Crystal & System & Theory & Remark & Result \\
\hline
clean Si(001)-2×1 terminated by a monolayer of Sb & neutral S atom on Si's site, 2.36 nm² cell & r2SCAN+rVV10 & this method missed its lab check; includes a rearrangement of the surface; may include the trapping of the dopant's carrier & energy change on moving the atom from the ninth to the third layer, between dimer rows -0.07 eV; E_seg, 9th → 3rd layer, under a dimer row (negative if favorable) -0.24 eV \\
adsorbate-free Al(111) & N atom (bonded to 2 C and Zr, and to Al of the surface; one of 2 alike) of intact adsorbed ZrCp(NMe2)3, coverage 0.91 per nm² & r2SCAN on r2SCAN+rVV10 geometries & partly dissociated, with a bond stretched by over 18% & N Bader charge (ground state) -1.44 e; atoms-in-molecules (AIM) charge on N with the core vacancy present and its charge counted -1.29 e; ΔN_Bader of the adsorbate (core-hole state minus ground state, overestimates charge transfer) 0.54; difference between the highest and lowest initial-state N 1s shifts of like atoms 0.10 eV \\